Calculated properties

Q: What does GGA-PBEsol give for monoclinic Ge2 K3 Ni6 P4 (Cm)?
A: The PBEsol temperature derivative of pressure at constant volume and 300 K is 1.82 MPa/K.

Q: What does GGA-PBEsol give for La8Ni4Al4I3 (P-6m2)?
A: The PBEsol temperature derivative of pressure at constant volume and 300 K is 1.35 MPa/K.

Q: What does GGA-PBEsol give for orthorhombic CaHfO3 (Pnma)?
A: The PBEsol temperature derivative of pressure at constant volume and 300 K is 4.04 MPa/K.

Task: estimate the GGA-PBEsol result for tetragonal Nb1 Si1 Zr1 (P4/nmm).
Answer: PBEsol temperature derivative of pressure at constant volume and 300 K 2.86 MPa/K

Task: estimate the GGA-PBEsol result for cubic Pa3 S4 Zr1 (Pm-3m).
Answer: PBEsol temperature derivative of pressure at constant volume and 300 K 3.39 MPa/K

Q: What does GGA-PBEsol give for calcite-type scandium borate?
A: The PBEsol temperature derivative of pressure at constant volume and 300 K is 2.50 MPa/K.

Q: What does GGA-PBEsol give for Li6Mg4O7 (R-3m)?
A: The PBEsol temperature derivative of pressure at constant volume and 300 K is 5.17 MPa/K.

Task: estimate the GGA-PBEsol result for trigonal C2 Co1 Li1 O6 (P-31c).
Answer: PBEsol temperature derivative of pressure at constant volume and 300 K 3.95 MPa/K